First-principles data

When Ga-site Mn next to the Li interstitial (Mn(Ga)–Li(i)) in wurtzite gallium nitride (charge 0, spin 5/2, about Cs symmetry, nucleus: Ga with 4 N at 1.90 to 2.02 Å and 1 Li at 2.33 Å, 3.42 Å from the atom with the most spin, mean of 2 alike) is calculated with r2SCAN on HSE06 geometries, the quadrupole coupling eQVzz/h of ⁶⁹Ga is 24.1 MHz and the net spin on the atom (in its Voronoi cell) is 0.010 electrons.